First-principles data

Formula  Symmetry  Functional  Result
SrCa(CO3)2  P21/m  r2SCAN meta-GGA  bulk elastic modulus 70 GPa
monoclinic Os3 Ta3 V2  C2, no. 5  r2SCAN meta-GGA  formation energy -0.35 eV atom⁻¹